DFT results

Sr-substituted polar orthorhombic HfO2 with Sr on 3.12% of cation sites, having compensating vacancies on 1.56% and uncompensated vacancies on 1.56% of its O sites, fully relaxed, single Hf31SrO62 SQS by r2SCAN+rVV10 => effective coordination number of Sr 6.2, mean bond length of Sr 2.433 Å, effective coordination number of Hf 6.6, mean bond length of Hf 2.127 Å, effective coordination number of O 3.4, mean bond length of O 2.128 Å
antipolar orthorhombic (Pbca) HfO2 with Sr on 6.25% of the cation sites and compensating vacancies on 3.12% of the O sites, clamped to the polar phase's (001) plane at -2% biaxial strain, in its own lowest orientation, one quasi-random Hf30Sr2O62 cell by r2SCAN+rVV10 => effective coordination number of Sr 7.1, mean bond length of Sr 2.511 Å, effective coordination number of Hf 6.6, mean bond length of Hf 2.118 Å, effective coordination number of O 3.3, mean bond length of O 2.120 Å